formula, symmetry, case, method, remark, result
ScAl7N8, Cm, "Cd on Sc's site, an ordered alloy", r²SCAN, this charge state isn't settled, "Q_Bader(Cd), q = +1 1.03 e"
ordered GeSe₀.₂₅S₀.₇₅, P-1, "Cd_Ge center, an ordered alloy, on the 2i site with 3 S neighbours at a mean 2.44 Å", r2SCAN+rVV10, this charge state isn't settled, "Q_Bader(Cd), q = -2 0.56 e"